DFT results

We ran PBEsol on vacancy-ordered double perovskite Cs2PtCl6 (Fm-3m) and found that its hole mass (harmonic mean over directions) is 3.282 m_e. When Sr2ZrSnO6 (P4/mmm) is calculated with PW91 (remark: doubtful), the hole mass (harmonic mean over directions) is 1.348 m_e.